{"formula": "Cs₂ThSnS₄", "sg": "#10", "xc": "DFT (PBEsol)", "lowest zone-center optical phonon frequency (negative if imaginary) [cm⁻¹]": 37.37, "mean electronic dielectric constant ε∞": 6.184, "polarization-averaged long-wavelength refractive index": 2.487}